[HSE06 hybrid DFT] HfGe4SiN8 in R3m, neutral N vacancy (next to 1 Si), 28-atom cell: theoretical widest DOS gap near the Fermi level E_F = 0.407 eV, theoretical E_LUMO − E_HOMO = 0.000 eV
[PBEsol+DMFT] BaV3O8 in No. 11: maximum PM-phase persistent d-shell moment = 0.918 μ_B, maximum instantaneous local moment of a d shell = 1.594 μ_B
[DFT (PBEsol)] Ag2Cu7 in R-3: lowest optical phonon frequency at Γ (imaginary shown as negative) = 82.19 1/cm
[PET-OMat-S (machine-learned potential)] Si in No. 11, neutral He_i defect, 36-atom cell, from the pure elements: formation enthalpy = 0.17 eV